{"formula": "La3GeTe2", "sg": "P-3m1, #164", "xc": "DFT (r2SCAN)", "volume [Å³/atom]": 33.4}
{"formula": "Nb3TaC2N2", "sg": "P-6m2, #187", "xc": "DFT (r2SCAN)", "phonon-limited resistivity at 300 K [μΩ cm]": 41.5}